Simulation summary

crystal, space group, lab value, theory, DMC atomization energy per atom [eV per atom]
SeO₂ (selenium dioxide), "Ama2, orthorhombic", -, diffusion Monte Carlo on cohesion (with LDA's fixed nodes), 3.32
ordered LiI₀.₅Br₀.₅, "R3̄m, rhombohedral", -, diffusion Monte Carlo on cohesion (with LDA's fixed nodes), 3.08
CsICl2, R-3m, -, diffusion Monte Carlo on cohesion (with LDA's fixed nodes), 2.49
AlPS₄ (aluminum thiophosphate), "P4̄2c, tetragonal", -, diffusion Monte Carlo on cohesion (with LDA's fixed nodes), 3.80
alpha-BeI2, Ibam, BeI2 (phase not stated): cohesive energy = 179.9 kcal/mol, diffusion Monte Carlo on cohesion (with LDA's fixed nodes), 2.74
(PCl4)(ICl2), P-421m, -, diffusion Monte Carlo on cohesion (with LDA's fixed nodes), 2.13
Sc₂S₃ (scandium(III) sulfide), "Immm, orthorhombic", Sc2S3 (Fddd): cohesive energy = 5.71 eV per atom (heats of formation), diffusion Monte Carlo on cohesion (with LDA's fixed nodes), 5.41
ScHS, "P6̄m2, hexagonal", -, diffusion Monte Carlo on cohesion (with LDA's fixed nodes), 4.58